First-principles data

With PBEsol, we obtain for an ordered Sn₀.₅Si₂Ge₁.₅C(010) slab (Cm, No. 8) (7.3 Å thick layer) a surface energy of 1.18 J/m2. Calculations on an ordered Ga₀.₄Al₀.₆As₀.₈Sb₀.₂(112̄0) slab (R3m, No. 160) (6.2 Å thick layer) with PBE yield a surface energy of 0.62 J/m2. Calculations on an ordered LiTa₀.₅Nb₀.₅O₃(112̄0) slab (R3̄, No. 148) (10.4 Å thick layer) with SevenNet-0 (machine-learned potential) (remark: doubtful: the cells may differ in a second way, such as a distortion that only some of them made, so their differences needn't come from the stated change) yield a surface energy of 0.81 J/m2. Calculations on the (010) surface of LiTaO3 (Cmcm) (15.0 Å film) with MACE-MPA-0 (machine-learned potential) yield a surface energy of 2.66 J/m2. With PBEsol, we obtain for the (010) surface plane of Ag₃O₄ (silver(II,III) oxide) (P2₁/c, No. 14) (13.8 Å thick layer) a surface energy of 1.06 J/m2. Calculations on a Co₂AlSi₂(0001) slab (P3̄m1, No. 164) (9.3 Å thick layer) with PBEsol (remark: doubtful: it includes the strain energy of another functional's geometry) yield a surface energy of 1.85 J/m2. Calculations on the (11-20) surface of CdPb (R-3m) (10.1 Å film) with LDA (remark: doubtful: it includes the strain energy of another functional's geometry) yield a surface energy of 0.51 J/m2. Calculations on a zinc-blende indium antimonide(110) slab (9.2 Å thick layer) with SevenNet-l3i5 (machine-learned potential) yield a surface energy of 0.27 J/m2. Calculations on the (11-20) surface of ZrMoN2 (P-6m2) (5.5 Å film) with PBE yield a surface energy of 0.97 J/m2. Calculations on a Cr₃Se₄(001) slab (C2/m, No. 12) (11.2 Å thick layer) with PET-OMat-S (machine-learned potential) yield a surface energy of 1.00 J/m2. With PET-OMat-S (machine-learned potential), we obtain for an ordered Sc₀.₇₅In₀.₂₅N(010) slab (P2₁/m, No. 11) (6.5 Å thick layer) a surface energy of 2.10 J/m2. Calculations on the (010) surface of Ta2NbTe6 (C2/m) (7.2 Å film) with r2SCAN (remark: doubtful: it includes the strain energy of another functional's geometry) yield a surface energy of 0.53 J/m2. Calculations on the (110) surface of Ag (Fm-3m) (8.5 Å film) with revPBE+D3(BJ) (remark: doubtful: it includes the strain energy of another functional's geometry) yield a surface energy of 1.96 J/m2. In experiments on Ag (Fm-3m), the mean surface energy is 1.14 J/m². Calculations on an ordered Sn₀.₅Ge₀.₅S₀.₅Se₀.₅(112̄0) slab (R3m, No. 160) (4.0 Å thick layer) with r2SCAN yield a surface energy of 0.16 J/m2. With PBEsol, we obtain for the (001) surface plane of HfP (hafnium phosphide) (Fm3̄m, No. 225) (7.9 Å thick layer) (remark: doubtful: it includes the strain energy of another functional's geometry) a surface energy of 0.94 J/m2. With MEAM (force field), we obtain for the (111) surface plane of Co (cobalt) (Fm3̄m, No. 225) (12.2 Å thick layer) a surface energy of 1.92 J/m2. Measurements on Co (Fm-3m) find a mean surface energy of 2.282 J/m² (high temperature, near melting point).